{"formula": "CoFeNi10Pd4", "sg": "No. 12", "xc": "EAM (force field)", "transverse sound velocity vt of the polycrystalline aggregate [km/s]": 2.068, "elastic-constant Debye temperature TD [K]": 301.2}